First-principles data

* (101)-oriented α-cristobalite SiO2 with 4.9 single surface silanol groups per square nanometer, etch step (*O)3SiF + CHF3(g) → (*O)2SiF2 + *OCHF2 (CHF3 breaking the Si-O back bond), 1.63 nm² cell: HSE06-D3(BJ)//r2SCAN+rVV10 computed gap between the highest occupied and lowest unoccupied levels of the thin slab before reaction, including surface states 7.76 eV, E_HOMO − E_vac of the slab before reaction -9.13 eV, lowest unoccupied level of the slab relative to the vacuum level before reaction -1.37 eV, computed electronic gap of the thin slab model at the TS geometry, counting surface states 3.74 eV, computed HOMO–LUMO gap of the thin slab with the reaction products adsorbed, including surface states 7.71 eV
* Cl-terminated Ge(100)-(2×1) (one Cl per dimer atom), etch step (*Ge)2(*GeCl)GeCl + HF(g) → (*Ge)2GeClF + *GeHCl (HF breaking the Ge-Ge dimer bond), 1.28 nm² cell: HSE06-D3(BJ)//r2SCAN+rVV10 (remark: its k-points omit Γ, so the gap may be too wide) computed gap between the highest occupied and lowest unoccupied levels of the thin slab before reaction, including surface states 1.69 eV, E_HOMO − E_vac of the slab before reaction -6.67 eV, lowest unoccupied level of the slab relative to the vacuum level before reaction -4.98 eV, computed electronic gap of the thin slab model at the TS geometry, counting surface states 1.60 eV, computed HOMO–LUMO gap of the thin slab with the reaction products adsorbed, including surface states 1.72 eV
* β-Si3N4(0001) surface with 6.0 NH2 groups and 6.0 NH groups per nm², etch step (*N)SnF3 + HF(g) → *NH + SnF4(g) (HF breaking the last Sn-N back bond; once the site has reacted with 2 HF; Sn in place of the reacting Si atom; the site also has a dative bond to *NH; the site also has a dative bond to *NH2), 1.50 nm² cell: HSE06-D3(BJ)//r2SCAN+rVV10 computed gap between the highest occupied and lowest unoccupied levels of the thin slab before reaction, including surface states 4.84 eV, E_HOMO − E_vac of the slab before reaction -5.92 eV, lowest unoccupied level of the slab relative to the vacuum level before reaction -1.08 eV, computed gap between the highest occupied and lowest unoccupied levels of the thin slab, surface states included, after the step and loss of any gaseous product 4.34 eV, highest occupied orbital energy ε_HOMO of the slab relative to E_vac (post-step, any volatile product removed) -5.13 eV, E_LUMO − E_vac of the slab (after the step, any gaseous product desorbed) -0.79 eV
* bare Si(100), with buckled dimers (p(2×2)), reaction InMe3 → InMe2* + Me* (dissociative adsorption), 1.18 nm² cell: HSE06-D3(BJ)//r2SCAN+rVV10 (remark: its k-points omit Γ, so the gap may be too wide) computed gap between the highest occupied and lowest unoccupied levels of the unreacted thin slab (surface states included) 0.80 eV, E_HOMO − E_vac of the slab before the reaction step -5.50 eV, slab LUMO energy relative to vacuum before the reaction step -4.70 eV, computed HOMO–LUMO gap of the thin slab with adsorbed reaction products (including surface states) 0.98 eV